Computed values

r2SCAN run on intermetallic MgRhZn(001) slab (I4/mmm, No. 139), 6.8 Å film finished: surface energy = 0.80 J m⁻²
MS1 run on Ti4C3Ge MAX phase finished: N(E) within ~0.4 eV of EF = 0.267 states/eV per atom
HSEsol run on yttrium scandium gallium carbide YSc2GaC (P4/mmm, No. 123) finished: single-crystal elastic constant C33 = 244.3 GPa, single-crystal elastic constant C44 = 76.49 GPa, Voigt-Reuss-Hill Poisson ratio ν_VRH = 0.165, polycrystalline longitudinal elastic wave velocity vl = 7.032 km s⁻¹, vt (polycrystal) = 4.454 km s⁻¹, Debye temperature ΘD from the average sound velocity = 546.1 K
rev-vdW-DF2 run on SbAs (Imm2) (remark: doubtful) finished: N(E) within ~0.4 eV of EF = 0.158 states/eV per atom
r²SCAN+SOC run on TaVMo (P4/nmm), (100) surface, 7.8 Å film finished: work function Φ = 3.89 eV
LDA run on vanadium nitride V8N (P42/mnm, No. 136) finished: N(E) within ~0.4 eV of EF = 1.069 states/eV per atom
r²SCAN+rVV10 run on trirutile Ta2VO6, Hf dopant on a vanadium site (Hf_V), 1 in 4 (remark: not the ground state) finished: total magnetization of the cell = 11 Bohr magnetons, highest spin magnetic moment among all atomic sites = 2.212 Bohr magnetons
PBEsol run on La2Zn3GaGe4 (P-4m2), neutral La vacancy, 30-atom cell, from the pure elements (remark: doubtful) finished: formation energy = 2.93 eV
PBEsol run on HgZn5S4Se2 (P3m1, No. 156), As dopant on a S site (As_S) (site 1 of 4), 1 in 16 (remark: doubtful) finished: total magnetization of the cell = 0.425 Bohr magnetons, highest spin magnetic moment among all atomic sites = 0.066 Bohr magnetons
HSE06 run on SrBi2O6 (P-31m), Ru substituting for Bi, 25% Ru finished: theoretical maximum gap around the Fermi energy = 1.559 eV, theoretical gap between the highest occupied and lowest unoccupied levels = 1.559 eV, total magnetization of the cell = 3 Bohr magnetons [measured: undoped SrBi2O6 (P-31m): optical gap 2.0 eV (diffuse reflectance)]
B1WC run on sodium aluminum selenide NaAlSe2 (I-42d, No. 122), neutral Se vacancy defect (v_Se), 32-atom cell finished: theoretical maximum gap around the Fermi energy = 3.356 eV, theoretical gap between the highest occupied and lowest unoccupied levels = 3.356 eV
BLYP run on titanium rhodium boride Ti2Rh6B (Fm-3m, No. 225), (111) facet, 18.0 Å film finished: work function Φ = 4.61 eV